Computed values

Task: estimate the PBEsol result for Si2CGe (space group C2/m, No. 12).
Answer: density of states within about 0.2 eV of the Fermi energy 0.119 states/eV per atom

Task: estimate the r2SCAN+rVV10 result for the (10-10) facet of ZnAg2La6 (space group P-3m1, No. 164) (14.1 Å film).
Answer: theoretical VBM–CBM gap 0.00 eV